Crystal	Functional	Remark	Result
decomposition of surface-bound MoBr4 to surface-bound MoBr3 and bromine adatom on Mo(110)	harmonic transition-state theory on optB88-vdW//rev-vdW-DF2	the same calculation in rev-vdW-DF2 missed its lab check on barriers; the path may rise further; it probably has a faster way to split; only an estimate, as no saddle converged; a reactant or product has no intact minimum; further bonds break past the saddle	log10 k_fwd (s⁻¹) at 200 °C 12.1; log10 k_fwd (s⁻¹) at 300 °C 12.1; log10 k_fwd (s⁻¹) at 400 °C 12.1; common logarithm of the reaction probability per molecule striking the surface from the gas at 300 °C 0.0
BHOH* fragmentation step giving BH* + OH* on an Ru(0001) slab	harmonic transition-state theory on optB88-vdW//rev-vdW-DF2	the same calculation in rev-vdW-DF2 missed its lab check on barriers; a bond is so stretched that an adsorbate may be little more than its pieces	log10 k_fwd (s⁻¹) at 200 °C -5.5; log10 k_fwd (s⁻¹) at 300 °C -2.4; log10 k_fwd (s⁻¹) at 400 °C -0.3